GGA-PBEsol gives U2MoWB8 (space group Amm2) an avg. distance from W to its 11 NNs of 2.396 Å. r²SCAN gives VWIr2 (space group Imma) an avg. distance from W to its 11 NNs of 2.701 Å.